AM05+U run on ZnInLaTeSe2 (Pm) (remark: doubtful: it includes the strain energy of another functional's geometry) finished: energy of mixing from LaInZnTe3 and LaInZnSe3 in the P21/m structure = 0.862 meV/atom